First-principles data

Within rev-vdW-DF2, the reaction TiCpCl3* → TiCpCl2* + Cl* on Si-terminated C49-TiSi2(021) (axes a < c < b) (remark: DFT didn't follow the whole path) is found to have a breaking Ti-Cl bond distance at the TS of 2.43 Å, a ν_imag of the transition state (magnitude, slab frozen) of 42 cm-1, a net Bader charge on the adsorbate in the activated complex of -0.68 e and a zero-point energy contribution to the forward activation barrier of -0.01 eV.
the reaction Al(N(CH3)2)2* + TiCpCl3* → Al(N(CH3)2)2Cl* + TiCpCl2* on Al-terminated Al3Ti(110) was studied in rev-vdW-DF2, where its breaking Ti-Cl bond distance at the TS equals 2.99 Å, its Al···Cl distance in the TS geometry (bond making) equals 4.21 Å, its ν_imag of the transition state (magnitude, slab frozen) equals 60 cm-1 and its zero-point energy contribution to the forward activation barrier equals 0.00 eV.